First-principles data

Ni₁₃In₉ (C2/m) | DFT (r2SCAN) | cell volume per atom: 14.5 A^3/atom
CuNiF₄ (I4₁md) | r2SCAN+U | heat of formation: -2.06 eV per atom
Hf₃TaO₇N (P1) | G₀W₀@r2SCAN | minimum direct gap from r²SCAN-based G₀W₀: 4.94 eV | direct QP gap minus fundamental QP gap (G_0W_0 from r2SCAN): 0.23 eV
TaTe₂ (R3m) | r2SCAN+rVV10 | magnetic moment: 0.11 μB per atom